Calculated properties

compound & symmetry & functional & remark & result \\
\hline
ScRh3H3 & R3m & DFT (r2SCAN) & the magnetic order is undecided & net magnetization 0.1 Bohr magnetons per atom \\
GaSb(PO$_4$)$_2$ & P1 & DFT (r2SCAN) & - & crystallographic density D$_x$ 3.59 g/cc; energy relative to competing phases 27 meV atom⁻¹; energy of cohesion 5.05 eV/atom \\
YbPd$_3$H & Pm$\bar{3}$m & DFT (r2SCAN) & - & volume per atom 14 Å^3/atom \\
silver niobate (AgNbO$_3$) & R$\bar{3}$ & DFT (r2SCAN) & - & electron effective mass m* 1.65 m₀ \\
Sr$_2$PtGa & R3m & anisotropic Eliashberg theory in PBEsol & - & superconducting critical temperature T$_c$ (anisotropic Migdal–Eliashberg) 0.3 K \\
ZnMnO3 & R-3 & r2SCAN+U & - & maximum local magnetic moment 2.65 μ_B; saturation magnetisation μ_0M_s 0.72 T; energetic preference for ferromagnetism over the lowest-lying alternative ordering 5 meV per magnetic atom \\
Ti$_2$O$_3$(CNO)$_2$ & C2/m & hybrid DFT (HSE06) & - & calculated E$_{gap}$ 3.3 eV \\
GaN$_5$S$_5$Cl$_4$ & P1 & r2SCAN+D4 & - & formation enthalpy -0.1 eV/atom \\